{"formula": "rhodium incorporated at one Si lattice site 5.3 Å beneath the ZrSi2(021) surface (Si-terminated)", "case": "b > a > c, Rh off-site after relaxation", "xc": "rev-vdW-DF2", "Rh height above the topmost atoms of the clean surface [angstrom]": -3.37, "off-site displacement of Rh [angstrom]": 1.93, "minimum Rh–Si interatomic distance [angstrom]": 2.26, "minimum Rh–Zr interatomic distance [angstrom]": 2.89, "partial charge on Rh from Bader analysis [e]": -1.67, "max. host atom displacement [angstrom]": 0.32}
{"formula": "Rh_Si in NiSi(111) (Ni/Si-terminated, site depth 2.5 Å)", "case": "axes chosen so that b < a < c", "xc": "rev-vdW-DF2", "Rh height above the topmost atoms of the clean surface [angstrom]": -2.17, "off-site displacement of Rh [angstrom]": 0.33, "minimum Rh–Ni interatomic distance [angstrom]": 2.53, "minimum Rh–Si interatomic distance [angstrom]": 2.54, "partial charge on Rh from Bader analysis [e]": -0.48, "max. host atom displacement [angstrom]": 0.82}
{"formula": "Al-terminated Al3Ta(110) with one Ta atom 1.3 Å below the surface replaced by Rh", "xc": "rev-vdW-DF2", "Rh height above the topmost atoms of the clean surface [angstrom]": -1.50, "off-site displacement of Rh [angstrom]": 0.24, "minimum Rh–Al interatomic distance [angstrom]": 2.45, "partial charge on Rh from Bader analysis [e]": -2.11, "max. host atom displacement [angstrom]": 0.13}
{"formula": "Rh_Si in PtSi(011) (Si-terminated, top-plane site)", "case": "indexed with b < a < c, Rh off-site after relaxation", "xc": "rev-vdW-DF2", "Rh height above the topmost atoms of the clean surface [angstrom]": -1.95, "off-site displacement of Rh [angstrom]": 1.95, "minimum Rh–Si interatomic distance [angstrom]": 2.23, "minimum Rh–Pt interatomic distance [angstrom]": 2.64, "partial charge on Rh from Bader analysis [e]": -0.83, "max. host atom displacement [angstrom]": 1.02}
{"formula": "rhodium incorporated at one Si lattice site 0.4 Å beneath the TaSi2(10-12) surface (Si-terminated)", "xc": "rev-vdW-DF2", "Rh height above the topmost atoms of the clean surface [angstrom]": -0.25, "off-site displacement of Rh [angstrom]": 0.27, "minimum Rh–Si interatomic distance [angstrom]": 2.45, "minimum Rh–Ta interatomic distance [angstrom]": 2.66, "partial charge on Rh from Bader analysis [e]": -0.78, "max. host atom displacement [angstrom]": 0.45}